First-principles data

DFT-r2SCAN predicts that Ca₂Rh₂Zn₁₅ (R-3m) has a plasma frequency of 3.78 eV, a square root of the mean-square Fermi velocity of 4.54 ×10⁵ m/s, a product of electrical resistivity ρ and carrier mean free path λ of 17.0 ×10⁻¹⁶ Ω m², a minimum plasma frequency of 3.56 eV, an ωp,max of 4.18 eV and a ρλ along the most favorable axis of 14.3 ×10⁻¹⁶ Ω m².
DFT-r2SCAN predicts that CaRhN (P4/mmm) has an EFG tensor eigenvalue Vzz for N of -4.12 ×10²¹ V/m², a η of the EFG at N of 0.00, a N quadrupolar coupling magnitude of 2.04 MHz and a frequency of the uppermost N NQR line of 1.53 MHz.
DFT-r2SCAN predicts that ScMgB (R-3m) has a mean atoms-in-molecules (AIM) charge on Sc of 1.30 e, a mean atoms-in-molecules (AIM) charge on Mg of -0.28 e and a mean atoms-in-molecules (AIM) charge on B of -1.02 e.
r²SCAN+U predicts that Cu₇V₆O₁₉ (P-1) has an elastic constant C24 of -6.3 GPa, an elastic constant C25 of 2.4 GPa, an elastic constant C26 of 2.8 GPa, an elastic constant C34 of 20.5 GPa, an elastic constant C35 of 9.6 GPa and an elastic constant C36 of 9.7 GPa.